CaYPt2Cd [C2] was studied in optB86b-vdW (remark: doubtful: it includes the strain energy of another functional's geometry), where its energy of mixing from Ca2Pt2Cd and Y2Pt2Cd in the Immm structure equals 0.224 meV/atom.